Calculated properties

Calculations on tetragonal ordered AlP0.5As0.5 (P-4m2, no. 115) ((001) in-plane biaxial strain of +2%) with WC yield a hole mass (harmonic mean over directions) of 0.272 m_e.
With r2SCAN+rVV10, we obtain for antifluorite Rb2S (Fm-3m) (at 2 GPa) (remark: doubtful) a hole mass (harmonic mean over directions) of 2.412 m_e.
With optB88-vdW, we obtain for tetragonal Ga2AlN3 (I-4m2, no. 119) a hole mass (harmonic mean over directions) of 0.460 m_e.
Calculations on vacancy-ordered double perovskite Rb2SnCl6 (Fm-3m, no. 225) with DFT (r2SCAN) (remark: doubtful) yield a hole mass (harmonic mean over directions) of 1.562 m_e.
With DFT (LDA), we obtain for alpha-Zr2N2S ((0001) in-plane biaxial strain of -1%) a hole mass (harmonic mean over directions) of 0.406 m_e.
With DFT-PBEsol, we obtain for wurtzite CdSe (P6_3mc, no. 186) ((0001) in-plane biaxial strain of -2%) a hole mass (harmonic mean over directions) of 0.147 m_e, an energy relative to the unstrained cell of 6.151 meV/atom and a mean in-plane stress, positive in tension of -1.717 GPa. Experimentally, unstrained CdSe (P63mc) has a hole mass of 0.6 m_e (density-of-states).
With DFT-PBE, we obtain for La2O2Te (I4/mmm) (+4.5% biaxial strain in the (001) plane) a hole mass (harmonic mean over directions) of 0.553 m_e.
With non-SCC DFTB (tight binding), we obtain for c-BN ((111) in-plane biaxial strain of -1%) a hole mass (harmonic mean over directions) of 0.632 m_e, an energy relative to the unstrained cell of 3.001 meV/atom and a mean in-plane stress, positive in tension of -7.805 GPa.
With DFT (r2SCAN), we obtain for anatase TiO2 (I4_1/amd, no. 141) (+2% (001) biaxial strain, out-of-plane dimension fixed) a hole mass (harmonic mean over directions) of 1.468 m_e, an energy relative to the unstrained cell of 13.19 meV/atom and a mean in-plane stress, positive in tension of 9.227 GPa. Experiment gives unstrained TiO2 (anatase, I41/amd) a hole mass of 0.8 m_e (298 K).
Calculations on tetragonal BeZnS2 (P-4m2, no. 115) with DFT-PBE yield a hole mass (harmonic mean over directions) of 0.447 m_e.
With DFT-PBEsol, we obtain for cubic C (Fd-3m, no. 227) (-0.8% strain applied along the [001] axis) a hole mass (harmonic mean over directions) of 0.335 m_e, an energy relative to the unstrained cell of 1.222 meV/atom and a uniaxial stress, positive in tension of -8.325 GPa. In the lab, unstrained C (diamond, Fd-3m) shows a hole mass of 1.1 m_e (300 K).
With DFT (r2SCAN), we obtain for wurtzite BeTe (P6_3mc, no. 186) a hole mass (harmonic mean over directions) of 0.360 m_e.
With DFT-PBEsol, we obtain for Al2AsSb (P-4m2) a hole mass (harmonic mean over directions) of 0.185 m_e, a shear modulus (Hill average) of 33.56 GPa, a Young's modulus (Hill average) of 85.23 GPa, an elastic constant C11 of 113.0 GPa and an elastic constant C12 of 25.98 GPa.
With DFT-PBEsol, we obtain for monoclinic Na2LiY3S6 (C2/m, no. 12) a hole mass (harmonic mean over directions) of 0.669 m_e, a shear modulus (Hill average) of 31.79 GPa, a Young's modulus (Hill average) of 78.49 GPa, a highest zone-centre vibration of the computed cell of 278.3 cm⁻¹, an energy of mixing from NaYS2 and LiYS2 in the R-3m structure of 9.558 meV/atom and a Poisson's ratio (Hill average) of 0.234.
Calculations on MgZnO2 (R3m) with DFT-PBEsol (remark: doubtful) yield a hole mass (harmonic mean over directions) of 0.702 m_e.
With GLLB-SC, we obtain for CdTe a hole mass (harmonic mean over directions) of 0.198 m_e. As measured, it has a hole mass of 0.75 m_e (zincblende).
Calculations on akimotoite (MgSiO3) with DFT-PBEsol (remark: doubtful) yield a hole mass (harmonic mean over directions) of 2.364 m_e.
Calculations on cubic ordered Rb0.75Li0.25I (Pm-3m, no. 221) with DFT (LDA) yield a hole mass (harmonic mean over directions) of 0.915 m_e.
Calculations on monoclinic Ca2MgC3N6 (C2/m, no. 12) with GLLB-SC yield a hole mass (harmonic mean over directions) of 1.075 m_e.
With r2SCAN+rVV10, we obtain for rhombohedral perovskite KNbO3 (under an applied pressure of 4 GPa) (remark: doubtful) a hole mass (harmonic mean over directions) of 1.446 m_e.
With DFT-PBE, we obtain for T2-MgAl2C2 (P-3m1, no. 164) (under an applied pressure of 2 GPa) a hole mass (harmonic mean over directions) of 0.609 m_e.
Calculations on tetragonal ordered Mg0.5Hg0.5S (P-4m2, no. 115) with DFT-PBE yield a hole mass (harmonic mean over directions) of 0.360 m_e.
Calculations on rock-salt SrSe (+1.5% strain applied along the [001] axis) with DFT-PBE yield a hole mass (harmonic mean over directions) of 0.424 m_e, an energy relative to the unstrained cell of 1.910 meV/atom and a uniaxial stress, positive in tension of 1.262 GPa.
Calculations on vacancy-ordered double perovskite Cs2SnCl6 ((001) in-plane biaxial strain of +1%) with AM05 (remark: doubtful) yield a hole mass (harmonic mean over directions) of 2.177 m_e.